r2SCAN gives Y4Pt2Zn5 (space group P2/m) a shortest Zn–Zn bond length of 2.58 angstrom, a NN Pt–Zn separation of 2.68 angstrom and a NN Y–Pt separation of 2.80 angstrom. r2SCAN+rVV10 shifted to the HSE06 gap predicts that Rb₂Ca₂USe₆ (space group C2/m, #12) has a principal refractive index at 589 nm (axis nearly normal to the ab plane) of 2.34, a refractive index at 589 nm for light polarized at 5° to a of 2.56 and a n (E ∥ b, λ = 589 nm) of 2.60. r2SCAN predicts that C₅H₅AlBr₃N (space group P2₁/c, #14) has a r2SCAN E_g w/o SOC of 3.84 eV. r2SCAN+rVV10 predicts that In₄IBr₃ (space group Cmmm, #65) has an electron band mass of 0.30 m₀. r2SCAN+U shifted to the HSE06 gap predicts that RbVF₄ (space group C2/c, #15) has a n(0) of 1.52, an ε_inf of 2.30, a n at 589 nm of 1.53, a long-wavelength birefringence of 0.034, an optical birefringence at 589 nm of 0.028 and an Abbe number V_d of 35. r2SCAN shifted to the HSE06 gap predicts that HgVF6 (space group R-3) has a n(0) of 1.67, an ε_inf of 2.79, a n at 589 nm of 1.70, a long-wavelength birefringence of 0.057, an optical birefringence at 589 nm of 0.062 and an Abbe number V_d of 24. r2SCAN predicts that Y4Ta2Al3C3 (space group C2/c) has a Bader partial charge averaged over Y sites of 1.64 e, a Bader partial charge averaged over Ta sites of 1.25 e, a Bader partial charge averaged over Al sites of -0.95 e and a Bader partial charge averaged over C sites of -2.07 e. r2SCAN predicts that Ti₄FeCu (space group P4/mmm, #123) has an Im ε_inter at ħω = 0.5 eV of 59, an Im ε_inter at ħω = 0.75 eV of 37, an Im ε_inter at ħω = 1 eV of 35, an Im ε_inter at ħω = 1.25 eV of 39, an Im ε_inter at ħω = 1.5 eV of 28 and an Im ε_inter at ħω = 2 eV of 32. r2SCAN predicts that LaHfTaIr₂ (space group I-4m2, #119) has an unscreened Drude plasma energy of 4.06 eV, a lowest unscreened intraband plasma energy over electric-field directions of 3.03 eV, a lowest plasmon energy of 13.99 eV, a fraction of incident sunlight absorbed by an opaque specimen of 47 %, a visible transmittance T_vis at a film thickness of 10 nm of 24 % and a hyperbolic window width of 0.00 eV. r2SCAN predicts that MgIrPdIn (space group F-43m, #216) has a formation energy from the elements of -0.51 eV/atom. r2SCAN+rVV10 predicts that CsTaH₂Cl₈ (space group P-1, #2) has an electron effective mass in a direction tilted 8 degrees from the a axis of 2.2 m₀, a m_e* (9° from c*) of 6.0 m₀ and an effective electron mass at 2° to the b* axis of 16 m₀. r2SCAN gives VW₂Cr (space group Fm-3m, #225) an Im ε_inter at ħω = 3 eV of 23 and an Im ε_inter at ħω = 5 eV of 24. r2SCAN+U predicts that K2CuCoF6 (space group P4/mmm) has a magnetic moment on the copper atom of -0.75 Bohr magnetons and a magnetic moment on the cobalt atom of 2.63 Bohr magnetons. r2SCAN+rVV10 shifted to the HSE06 gap gives CsGdSe₄ (space group P4/nbm, #125) a n(0) of 2.58, an ε_inf of 6.63, a n at 589 nm of 2.89, a long-wavelength birefringence of 0.486, an optical birefringence at 589 nm of 0.718 and a direct absorption onset at α = 1 μm⁻¹ of 2.26 eV. r2SCAN predicts that CsNpO₂(CO₃) (space group P6₃/mmc, #194) has a distance to the convex hull of 0.0 meV/atom, a cohesive energy per atom of 5.90 eV/atom, a density of 5.54 g/cm^3 and a formation energy per atom including spin-orbit coupling of -2.547 eV/atom. r2SCAN+rVV10 gives Pr₃PtI₃ (space group I4₁32, #214) a formation energy from the elements of -1.43 eV/atom.